{"compound": "N at the asymmetric 70° grain boundary (10 -6 -4 1)/(8 -6 -2 -9) in hcp Ru", "system": "lowest arrangement found, 7.94 solute atoms per nm²", "method": "GGA-PBEsol", "remark": "not checked against measurements; the solute changed the boundary's structure; a lower structure may exist", "average segregation energy per solute atom, referenced to the solute's most stable site in bulk Ru (negative = bound) [eV]": -1.80}